Computed values

[PBEsol+D3(BJ)] high-temperature clinoenstatite (MgSiO₃) (C2/c, no. 15), (001) face, film 9.9 angstroms in thickness (remark: doubtful: it includes the strain energy of another functional's geometry): surface energy = 1.50 J/m2